gaseous Sb(OMe)2, name: dimethoxoantimony / ωB97M-V//ωB97X-D3(BJ) / Sb 5p character of the orbital vacated on vertical ionization: 84 % / O 2p character of the orbital vacated on vertical ionization: 12 % / r_rms of the orbital vacated on vertical ionisation: 1.8 Å
gaseous SbF, name: antimony monofluoride / ωB97M-V//ωB97X-D3(BJ) / Sb 5p character of the orbital vacated on vertical ionization: 92 % / F 2p character of the orbital vacated on vertical ionization: 6 % / r_rms of the orbital vacated on vertical ionisation: 1.6 Å
gaseous Sb(SH)2, name: bis(sulfanyl)antimony / ωB97M-V//ωB97X-D3(BJ) / Sb 5p character of the orbital vacated on vertical ionization: 72 % / S 3p character of the orbital vacated on vertical ionization: 26 % / r_rms of the orbital vacated on vertical ionisation: 2.0 Å